Calculated properties

[HSE06+D3(BJ)] O interstitial near the amorphous HfO2/monolayer MoS2 interface, 0.1 Å into the monolayer MoS2 from interface 2, bonded to 3 Hf at charge +2, bonded to 3 Hf at charge -2 (remark: one site in one model; its depth differs with its charge; this method missed its lab check): isotropic O-17 hyperfine coupling of the atom with the most spin (charge state -1) = -49.3 MHz
[DFT-HSE06] copper substituting for gallium near the interface of amorphous Al2O3 on amorphous InGa3Zn2O8, d = 0.4 Å from interface 1 into a-InGa3Zn2O8, local coordination 4 × O (remark: one site in one model; a broken-symmetry spin state; its depth differs with its charge; this method missed its lab check): isotropic O-17 hyperfine coupling of the atom with the most spin (charge state +4) = -42.5 MHz